DFT results

We ran r2SCAN on RbGeH (No. 11) and found that its cell volume per atom is 25.4 Å^3/atom. When LiFeGeO4 (No. 146) is calculated with HSE06 (remark: the magnetic order is undecided), the magnetic moment per atom is 0.00 μB per atom. When La3ZnO6 (No. 36) is calculated with r2SCAN, the enthalpy of formation is -3.02 eV atom⁻¹. When GdTiO3 (Pnma) is calculated with r2SCAN+DMFT at 600 K with a fixed double counting, paramagnetic, the instantaneous local moment from dynamical mean-field theory is 1.339 Bohr magnetons and the long-lived local magnetic moment (DMFT) is 0.90 Bohr magnetons. We ran r2SCAN on Fe6SiB2 (No. 71) and found that its cell volume per atom is 10.0 Å^3/atom. When ZnTi6N4 (Cmcm) is calculated with r2SCAN, the enthalpy of formation is -1.53 eV atom⁻¹. When KAg2Cl3 (Immm) is calculated with HSE06, the computed smallest valence-to-conduction band separation at the same k-point is 3.77 eV. We ran r2SCAN on Zr2S (No. 58) and found that its shear modulus is 70 GPa and its modulus of elasticity is 180 GPa.